DFT results

1. SiC (F-43m, No. 216), equitriaxial tensile stress state: PBEsol hydrostatic tensile stress (at 12% mean linear strain) 37.5 GPa, hydrostatic tensile stress (at 14% mean linear strain) 38.6 GPa, hydrostatic tensile stress (at 16% mean linear strain) 38.9 GPa, hydrostatic tensile stress (at 18% mean linear strain) 38.5 GPa, hydrostatic tensile stress (at 20% mean linear strain) 37.7 GPa